Formula & Space group & Case & Functional & Remark & Result \\
\hline
HfTiSe4 & P-3m1 & - & PBE+D3(BJ) & - & mean density of states in a window of roughly ±0.2 eV centred on E$_{F}$ 0.202 states/eV per atom; G$_{Hill}$ 28.46 GPa; Hill-averaged Young's modulus 68.53 GPa; stiffness matrix element C11 113.3 GPa; stiffness matrix element C12 22.35 GPa; stiffness matrix element C13 12.07 GPa \\
hexagonal La$_{2}$Sn & P6$_{3}$/mmc, hexagonal & - & r²SCAN & - & mean density of states in a window of roughly ±0.2 eV centred on E$_{F}$ 1.630 states/eV per atom \\
orthorhombic SrNiOTe & Cmcm, orthorhombic & external pressure of 2 GPa & GGA-PBEsol & doubtful: the average over energy may be far from the value at the Fermi level itself, and can even change the other way & mean density of states in a window of roughly ±0.2 eV centred on E$_{F}$ 0.360 states/eV per atom \\
famatinite (Cu$_{3}$SbS$_{4}$) & - & (100)-plane biaxial strain: -1.5% & GGA-PBEsol & - & mean density of states in a window of roughly ±0.2 eV centred on E$_{F}$ 0.237 states/eV per atom; strain energy per atom 2.286 meV per atom; average of the two in-plane principal stresses (tension taken as positive) -1.223 GPa \\
NbSnS4 & P-6m2 & - & PBE+D3(BJ) & - & mean density of states in a window of roughly ±0.2 eV centred on E$_{F}$ 0.552 states/eV per atom \\
HfMoS$_{4}$ & - & 2D slab, biaxial in-plane strain ε = +1.5% & GGA-PBEsol & - & mean density of states in a window of roughly ±0.2 eV centred on E$_{F}$ 0.539 states/eV per atom; strain energy per atom 5.713 meV per atom; mean normal membrane stress (tension positive) 1.977 N/m \\
PtSiCSn & P3m1 & - & rev-vdW-DF2 & - & mean density of states in a window of roughly ±0.2 eV centred on E$_{F}$ 0.426 states/eV per atom \\
orthorhombic ordered TaSi$_{0.75}$Ge$_{0.25}$ & Cmmm, orthorhombic & - & DFT-LDA & - & mean density of states in a window of roughly ±0.2 eV centred on E$_{F}$ 0.423 states/eV per atom \\